Calculated properties

Calculations on the wet-etch reaction in which HF in water breaks the Si-Si bond of silicon modeled as a Si(SiH₃)₂(OH)-SiH₃ cluster (4 further explicit waters, etchant at 1 mol/L, associative path) with LC-ωPBE-D3(BJ)/SMD//B3LYP-D4 (remark: this method missed its lab check) yield a Gibbs energy of the reactant complex relative to the separated reactants (25 °C) of 25.1 kJ/mol, a Gibbs energy of the first transition state relative to the separated reactants (Si-F forms, 25 °C) of 72.7 kJ/mol, a Gibbs energy of the first intermediate relative to the separated reactants (adduct, 25 °C) of 62.6 kJ/mol, a Gibbs energy of the second transition state relative to the separated reactants (Si-Si breaks, 25 °C) of 109.8 kJ/mol, a Gibbs energy of the second intermediate relative to the separated reactants (with the bond broken and a new group on the center, 25 °C) of 99.2 kJ/mol and a Gibbs energy of the third transition state relative to the separated reactants (H transfer, 25 °C) of 98.5 kJ/mol.